We ran r2SCAN on monoclinic Ag3Au8Al2 (P2/m, no. 10) and found that its formation energy from the elements is -0.15 eV per atom.